DFT results

compound & space group & case & theory & remark & result & expt. \\
\hline
O$_{6}$Sn$_{2}$TiZr & R3m & - & r2SCAN+rVV10 & - & hole conductivity effective mass (directional harmonic mean) 0.726 m_e; arithmetic mean of the Voigt and Reuss shear moduli 45.19 GPa; Young's modulus E in the Hill approximation 121.2 GPa; C11 243.7 GPa; C12 125.3 GPa; C13 71.23 GPa & - \\
ZnTiO$_{3}$ (zinc metatitanate) & C2/m & - & r2SCAN+D3(BJ) & - & hole conductivity effective mass (directional harmonic mean) 0.866 m_e & - \\
BiSbSeTe$_{2}$ & C2/m & freestanding sheet, N = 2 layers & BLYP+D3(BJ) & - & hole conductivity effective mass (directional harmonic mean) 0.337 m_e & - \\
BiSbTe3 & P2/m & - & PBE+D3 & - & hole conductivity effective mass (directional harmonic mean) 0.116 m_e & BiSbTe3 (R-3m): hole mass = 0.14 m_e (single crystal, cyclotron mass, p-type metallic sample, Shubnikov-de Haas oscillations) \\
Cd$_{2}$HgSTe$_{2}$ & Imm2 & - & SCAN & doubtful: the gap is so narrow that the bands may be inverted & hole conductivity effective mass (directional harmonic mean) 0.076 m_e & - \\
AlGaS$_{3}$ & R3c & - & PW91 & - & hole conductivity effective mass (directional harmonic mean) 0.635 m_e & - \\
HfS$_{6}$Sn$_{2}$ & C2/m & freestanding sheet, N = 2 layers & PBE+D3(BJ) & - & hole conductivity effective mass (directional harmonic mean) 0.389 m_e & - \\
Ga$_{3}$N$_{10}$Sc$_{6}$Y & Pm & - & DFT-PBEsol & - & hole conductivity effective mass (directional harmonic mean) 0.480 m_e; formation energy referenced to the C2/m phases of Y$_{2}$Sc$_{3}$N$_{5}$ and Ga$_{2}$Sc$_{3}$N$_{5}$ 28.55 meV/atom & - \\